Computed values

1. orthorhombic AsGa$_{4}$NP$_{2}$ in #25: PBEsol energy of formation -0.31 eV/atom
2. tetragonal GaMg$_{4}$Zn in #123, +1.5% uniaxial strain along [100]: r2SCAN lattice constant c 10.94 Å, density 3.286 g/cm³, mean distance to the nearest neighbour 2.850 Å, shortest distance from Zn to its first shell of neighbours 2.835 Å, longest distance from Zn to its first shell of neighbours 2.835 Å, mean transverse strain -0.460 %